DFT results

Crystal & System & Theory & Remark & Result \\
\hline
OH-terminated α-cristobalite SiO$_2$(101) with 4.9 single Si-OH groups per nm² & band of the O-H stretch of OH bonded to Hf and Si (one mode per cell) at the reacting site after the step O-H* + Hf(OMe)4 → O-Hf(OMe)3* + MeOH, simulation cell of 1.6 nm² & PBEsol & not checked against measurements; the product may have lower forms; rough, from few k-points & in-plane IR intensity per cell (x + y) 200 km/mol \\
clean Si(001)-2×1 & band of the antisymmetric deformation of CH3 bonded to Si (2 modes per cell) at the reacting site after the step SiH3CH3(g) → SiH2CH3* + H* (at the two atoms of one dimer (bare Si and bare Ge)), 2.4 nm² cell & PBEsol & not checked against measurements; the product may have lower forms; rough, from few k-points & in-plane IR intensity per cell (x + y) 36 km/mol \\
β-Si$_3$N$_4$(0001) surface terminated with 6.0 NH$_2$ and 6.0 NH per nm² & band of the N-C stretch of CH2 bonded to C and N (mixed with the N-C stretch of CH3 bonded to N; rock of CH3 bonded to C; 2 modes per cell) at the reacting site after the step N-H* + Hf(NEtMe)4 → N-Hf(NEtMe)3* + HNEtMe, simulation cell of 1.5 nm² & r²SCAN+rVV10 & not checked against measurements; the product may have lower forms & per-cell infrared absorption intensity for light polarized normal to the surface 11 km/mol \\